When the ionizing collision of an electron with a free CH$_{2}$FBr molecule producing CH$_{2}$Br + F⁺ + 2e is calculated with PBE0-D3(BJ)//ωB97X-D3(BJ), the thermochemical onset at 0 K is 22.00 eV.